Computed values

| compound | space group | system | theory | remark | result |
|---|---|---|---|---|---|
| Ag6SiO8S | I4_1/amd, #141 | - | Boltzmann equation in r2SCAN | - | share of the lattice thermal conductivity that is tunnelling between modes at 300 K by the Boltzmann equation in r2SCAN 29.66 %; mean width of the phonons, as a share of their frequency, in r2SCAN at 300 K 5.5 % |
| Ta4Ru | R-3m | (01-18) surface | r2SCAN | - | surface energy 2.96 J/m2 |
| Hg2CuBS4 | I-4, #82 | - | BSE on r2SCAN | - | linear dichroism of the S K edge 0.03 Mb; depth of the S K edge's first peak under the conduction band by the Bethe-Salpeter equation -0.9 eV |
| Hf2CaP3 | P-3m1, #164 | - | r2SCAN | - | shear modulus 74 GPa; Young's modulus 179 GPa |
| Ni4P3O12 | I-42d, #122 | temperature: 100, grain: 60 | Boltzmann equation in r2SCAN+U | without scattering by electrons or spins; metallic, and in good metals electrons carry most of the heat; the lattice part leaves out scattering by electrons, so may be too high | mean lattice thermal conductivity at 100 K by the Boltzmann equation in r2SCAN+U 30.94 W/(m K); lattice thermal conductivity in its worst direction at 100 K by the Boltzmann equation in r2SCAN+U 22.60 W/(m K); ratio of the best direction's lattice thermal conductivity to the worst's at 100 K by the Boltzmann equation in r2SCAN+U 1.55; mean lattice thermal conductivity in grains of 60 nm at 100 K by the Boltzmann equation in r2SCAN+U 6.77 W/(m K) |
| PbAu3 | Pm-3m, #221 | - | r2SCAN | - | density 16.25 g/cm³; energy above competing phases 129 meV/atom; cohesive energy 3.17 eV/atom; states at Fermi level 0.29 per eV per atom |
| YCuTe2 | P3m1 | (0001) surface | r2SCAN+rVV10 | may be polar | surface energy 0.41 J/m2 |
| sarcopside-type Fe3P2O8 | - | - | r2SCAN+U | the magnetic order is undecided | net moment 0.31 μB/atom |
| SnTiO4 | I4_1md, #109 | - | DD-RSH-CAM with spin-orbit coupling | - | computed excess of the least direct gap over the band gap by DD-RSH-CAM 0.00 eV |
| MgTi3N4 | Cmmm | - | first-order quasi-harmonic phonons in HSE06 (with r2SCAN's k-mesh correction) | - | volume at 300 K with vibrations by HSE06 9.51 Å³ per atom; share of the positive part of the expansion at 300 K that modes with a negative Grüneisen parameter cancel, by HSE06 0.00 % |
| CsTe2O6 (10-11) surface | R-3m, #166 | - | r2SCAN | - | ionization energy 5.19 eV |
| MnRuGe | C2/m | - | r2SCAN | - | net moment 0.11 μB/atom |
| ordered CdSiSb0.5As1.5 | C2, #5 | - | HSE06 | - | computed least direct gap 1.09 eV; density 5.12 g/cm³; energy above competing phases 33 meV/atom |
| PtMn3 (10-12) surface | P6_3/mmc, #194 | - | r2SCAN | - | work function 3.93 eV |
| CsSi3As3 | Pbam, #55 | - | r2SCAN | - | density 3.74 g/cm³; energy above competing phases -56 meV/atom; cohesive energy 3.67 eV/atom |
| In3SbTe3 | Cm, #8 | - | r2SCAN+rVV10 | - | net moment 0.00 μB/atom |